First-principles data

[DFT (r2SCAN)] tetragonal Pt4NiSr2Sb3 [P-4m2, #115]: number of 5p electrons per antimony atom in filled states = 3.7, mean energy of the filled antimony 5p states measured from the Fermi level = -3.97 eV
[r2SCAN+rVV10] monoclinic ZnCsPS4 [P21/m, #11]: number of 5p electrons per cesium atom in filled states = 6.0, Cs 5p-band center vs. VBM (occupied states) = -7.94 eV, number of 3d electrons per zinc atom in filled states = 10, Zn 3d-band center vs. VBM (occupied states) = -6.37 eV, number of 3p electrons per phosphorus atom in filled states = 2.8, number of 3p electrons per sulfur atom in filled states = 4.8
[r2SCAN+U] K3ZnNi2F9 [P4/mmm]: number of 2p electrons per fluorine atom in filled states = 5.8, F 2p-band center vs. VBM (occupied states) = -2.87 eV
[DFT (r2SCAN)] hexagonal SnCuLa [P63/mmc, #194]: number of 5d electrons per lanthanum atom in filled states = 2.0, mean energy of the filled lanthanum 5d states measured from the Fermi level = -2.31 eV, number of 4f electrons per lanthanum atom in filled states = 0.2, mean energy of the filled lanthanum 4f states measured from the Fermi level = -1.56 eV, number of 3d electrons per copper atom in filled states = 9.7, mean energy of the filled copper 3d states measured from the Fermi level = -3.09 eV
[DFT (r2SCAN)] trigonal SrSbTeO6 [P-31c, #163]: number of 5p electrons per tellurium atom in filled states = 1.5, Te 5p-band center vs. VBM (occupied states) = -7.27 eV, number of 2p electrons per oxygen atom in filled states = 4.9, O 2p-band center vs. VBM (occupied states) = -4.65 eV
[DFT (r2SCAN)] hexagonal Ru5Mn [P-62m, #189]: number of 3d electrons per manganese atom in filled states = 5.6, mean energy of the filled manganese 3d states measured from the Fermi level = -2.64 eV, number of 4d electrons per ruthenium atom in filled states = 7.2, mean energy of the filled ruthenium 4d states measured from the Fermi level = -3.14 eV
[DFT (r2SCAN)] orthorhombic W2Gd2O9 [Cmcm, #63]: number of 2p electrons per oxygen atom in filled states = 4.8, O 2p-band center vs. VBM (occupied states) = -2.56 eV
[DFT (r2SCAN)] orthorhombic BiCo5Sc12 [Immm, #71]: number of 6p electrons per bismuth atom in filled states = 4.1, mean energy of the filled bismuth 6p states measured from the Fermi level = -3.30 eV
[r2SCAN+rVV10] orthorhombic CaAgTl2Cl5 [Cmc21, #36]: number of 6s electrons per thallium atom in filled states = 1.9, Tl 6s-band center vs. VBM (occupied states) = -3.26 eV, number of 6p electrons per thallium atom in filled states = 0.8, number of 4d electrons per silver atom in filled states = 9.9, Ag 4d-band center vs. VBM (occupied states) = -1.72 eV, number of 3p electrons per chlorine atom in filled states = 5.6
[r2SCAN+rVV10] monoclinic C4H6CaN6O8P2 [P21/c, #14]: number of 2p electrons per carbon atom in filled states = 1.7, C 2p-band center vs. VBM (occupied states) = -6.05 eV, number of 3p electrons per phosphorus atom in filled states = 1.3, P 3p-band center vs. VBM (occupied states) = -5.55 eV, number of 2p electrons per oxygen atom in filled states = 4.9, O 2p-band center vs. VBM (occupied states) = -2.23 eV
[DFT (r2SCAN)] tetragonal IrIn2O6 [P42/mnm, #136]: number of 5s electrons per indium atom in filled states = 0.5, In 5s-band center vs. VBM (occupied states) = -5.38 eV, number of 5p electrons per indium atom in filled states = 0.7, In 5p-band center vs. VBM (occupied states) = -3.99 eV, number of 5d electrons per iridium atom in filled states = 6.1, Ir 5d-band center vs. VBM (occupied states) = -4.62 eV
[r2SCAN+rVV10] monoclinic PaCa2Tl3Se6 [C2/m, #12]: number of 6s electrons per thallium atom in filled states = 1.9, Tl 6s-band center vs. VBM (occupied states) = -4.30 eV, number of 6p electrons per thallium atom in filled states = 1.0, number of 6d electrons per protactinium atom in filled states = 2.8, number of 5f electrons per protactinium atom in filled states = 1.7, Pa 5f-band center vs. VBM (occupied states) = -1.24 eV